Formula & Symmetry & System & Theory & Remark & Result \\
\hline
Bi$_2$STe$_2$ & - & 2D form & HSE03 & - & calculated minimum direct band gap 1.653 eV \\
Ge2NBr & Pmn21 & - & DFT (LDA) & - & atomic volume 18 Å3/atom \\
SeTeW & - & 2D form, +2.25% uniaxial strain along the shortest lattice vector & Stillinger-Weber (force field) & - & energy difference ΔE with respect to the unstrained lattice 5.333 meV per atom; 2D uniaxial stress σ (positive in tension) 2.215 N/m \\
monoclinic Cu$_3$In$_2$O$_6$Sc & C2/m & uniaxial strain ∥ [100]: -1.5% & DFT-PBE & - & longest Cu–neighbour distance in the first coordination sphere 1.844 angstrom; avg. transverse strain ε$_T$ 0.638 % \\
orthorhombic In$_3$PSb$_2$ & Imm2 & uniaxial strain ∥ [100]: +0.75% & DFT-PBEsol & - & longest Sb–neighbour distance in the first coordination sphere 2.825 angstrom; avg. transverse strain ε$_T$ -0.211 % \\
rhombohedral BiGaGeS$_4$ & R3m & - & rev-vdW-DF2 & - & atomic volume 22 Å3/atom \\
YInN2 & R-3m & - & LAK & - & atomic volume 14 Å3/atom \\
monoclinic AlAs$_4$Ga$_3$ & Pm & -1% (001) biaxial strain & GFN1-xTB (tight binding) & - & atomic volume 23 Å3/atom \\
trigonal CdS$_3$Zn$_2$ & P3m1 & +0.8% (0001) biaxial strain & Stillinger-Weber (force field) & - & atomic volume 22 Å3/atom \\
Te6O11Br2 & Cmcm & - & DFT-r2SCAN & - & electron effective mass 0.92 m0 \\
monoclinic Mn$_2$SeTe & Cm & -1% (010) biaxial strain & PET-OMat-S (machine-learned potential) & doubtful & energy difference ΔE with respect to the unstrained lattice 0.864 meV per atom; average of the two in-plane principal stresses (tension taken as positive) -0.504 GPa \\
tetragonal As$_2$CCa$_6$Te & P4/mmm & - & MACE-MPA-0 (machine-learned potential) & - & wavenumber of the lowest-lying optical phonon at the Brillouin zone centre (negative if imaginary) -185.5 cm^-1 \\